compound, case, functional, remark, O K-edge absorption threshold (taken at a cross-section of 0.25 Mb) [eV], O K-edge XAS centroid (528–548 eV) [eV], photon energy at the only peak of the oxygen K-edge X-ray absorption spectrum [eV]
InGaZnO₄ in the amorphous phase, "O atom (of a hydroxyl; neighbours Zn at 2.07 Å (which has 5 O), Zn at 2.09 Å (5 O), In at 2.26 Å (7 O); H at 0.988 Å; 0.99 Å from the defect) at interstitial H (charge +1; as a hydroxyl; nearest metals Zn at 2.2 Å, Zn at 2.4 Å, Zn at 2.7 Å, In at 2.7 Å and In at 2.9 Å), 1 eV broadening, energy scale calibrated to ZnO's measured peak", r2SCAN with a full core hole, such values missed their lab check; a learned potential made the glass, 533.88, 539.72, 538.6